Crystal	Symmetry	Case	Theory	Remark	Result
monoclinic hafnium oxide	P2₁/c	oxygen vacancy paired with zirconium at the hafnium position, charge state 0, at the O site coordinated by 4 Hf at 2.14–2.25 Å	DFT-r2SCAN	the vacancy's electrons may be shared out unevenly	Bader charge on a single O atom at 2.1 Å from the defect centre -1.31 e; avg. Bader charge (2 O sites, 2.2 Å from defect center) -1.37 e; Bader charge on a single O atom at 2.5 Å from the defect centre -1.29 e; Bader charge on a single Hf atom at 2.6 Å from the defect centre 2.38 e; partial charge q from Bader analysis of one Hf atom 2.7 Å away from the defect center, the lower in signed value of 2 types there 2.43 e; Bader charge of one Hf atom 2.7 Å from the defect center (higher value of the 2 types at that distance) 2.49 e
alpha-quartz SiO2	P3221	interstitial B, charge -1, atom: O with 1 B at 1.31 Å and 1 Si at 1.78 Å, part of the defect	DFT-r2SCAN	-	ground-state partial charge on oxygen from Bader analysis -1.54 e; O Bader charge variation ΔQ with respect to the perfect lattice 0.08 e